DFT results

crystal & space group & case & functional & remark & result \\
\hline
Mn$_{2}$IrCo$_{2}$PdAl$_{2}$ & Imma & - & SevenNet-l3i5 (machine-learned potential) & - & Hill-averaged shear modulus G$_{H}$ 50.68 GPa; Young's modulus (Voigt–Reuss–Hill average) 138.5 GPa; highest Γ-point phonon frequency of the simulation cell 326.9 cm^-1; E − E(P$\bar{4}$m2 ordering) 68.35 meV per atom; Poisson's ratio (Voigt–Reuss–Hill average) 0.366; longitudinal wave velocity of the polycrystalline aggregate 5.133 km/s \\
VMoMnGe & F$\bar{4}$3m & - & MACE-MPA-0 (machine-learned potential) & not the ground state & Hill-averaged shear modulus G$_{H}$ 44.23 GPa; Young's modulus (Voigt–Reuss–Hill average) 121.2 GPa; elastic constant C$_{11}$ 199.5 GPa; elastic constant C$_{12}$ 132.5 GPa; elastic constant C$_{44}$ 53.27 GPa; Poisson's ratio (Voigt–Reuss–Hill average) 0.369 \\
AlSiTaO$_{6}$ & P4$_{2}$nm & - & MACE-MPA-0 (machine-learned potential) & - & Hill-averaged shear modulus G$_{H}$ 139.8 GPa; Young's modulus (Voigt–Reuss–Hill average) 347.9 GPa; elastic constant C$_{11}$ 321.9 GPa; elastic constant C$_{12}$ 166.9 GPa; elastic constant C$_{13}$ 147.2 GPa; elastic constant C$_{33}$ 506.6 GPa \\
Co$_{3}$Ga$_{2}$In$_{2}$ & R$\bar{3}$m & - & PET-OMat-S (machine-learned potential) & - & Hill-averaged shear modulus G$_{H}$ 42.41 GPa; Young's modulus (Voigt–Reuss–Hill average) 113.4 GPa; elastic constant C$_{11}$ 181.4 GPa; elastic constant C$_{12}$ 95.60 GPa; elastic constant C$_{13}$ 71.79 GPa; elastic constant C$_{33}$ 200.5 GPa \\
HfTi$_{2}$Cr$_{2}$N$_{5}$ & R3m & R3m-ordered, unlike-pair fraction 30% & MACE-MPA-0 (machine-learned potential) & not the ground state & Hill-averaged shear modulus G$_{H}$ 115.5 GPa; Young's modulus (Voigt–Reuss–Hill average) 297.5 GPa; highest Γ-point phonon frequency of the simulation cell 540.1 cm^-1; E − E(R$\bar{3}$m ordering) 3.823 meV per atom; Poisson's ratio (Voigt–Reuss–Hill average) 0.288; longitudinal wave velocity of the polycrystalline aggregate 7.074 km/s \\
TaMoAsSb & Imm2 & - & PET-OMAD-S (machine-learned potential) & - & Hill-averaged shear modulus G$_{H}$ 66.54 GPa; Young's modulus (Voigt–Reuss–Hill average) 176.0 GPa; Poisson's ratio (Voigt–Reuss–Hill average) 0.322; longitudinal wave velocity of the polycrystalline aggregate 4.864 km/s; transverse elastic wave velocity in the polycrystal 2.490 km/s; elastic Debye temperature θ$_{D}$ 315.0 K \\
ZnRhTe & F$\bar{4}$3m & at the lattice parameters of MnRhTe & SevenNet-l3i5 (machine-learned potential) & - & Hill-averaged shear modulus G$_{H}$ 22.90 GPa; Young's modulus (Voigt–Reuss–Hill average) 63.99 GPa; elastic constant C$_{11}$ 127.9 GPa; elastic constant C$_{12}$ 91.45 GPa; elastic constant C$_{44}$ 26.68 GPa; Poisson's ratio (Voigt–Reuss–Hill average) 0.397 \\
Ge$_{3}$STe$_{2}$ & Cm & - & PBEsol & - & Hill-averaged shear modulus G$_{H}$ 29.82 GPa; Young's modulus (Voigt–Reuss–Hill average) 72.98 GPa; Poisson's ratio (Voigt–Reuss–Hill average) 0.224; longitudinal wave velocity of the polycrystalline aggregate 3.786 km/s; transverse elastic wave velocity in the polycrystal 2.259 km/s \\